Task: estimate the r²SCAN+U result for rhombohedral NiO3Y (space group R-3c).
Answer: interband ε2 (0.5 eV) 4.1, interband ε2 (0.75 eV) 4.5, interband ε2 (1 eV) 5.9, interband ε2 (1.25 eV) 6.5, interband ε2 (1.5 eV) 5.5 and interband ε2 (2 eV) 3.3